Calculated properties

r2SCAN+rVV10 gives Cs2Cu2SnS4 (Ibam) a volume of 25.2 Å³ per atom.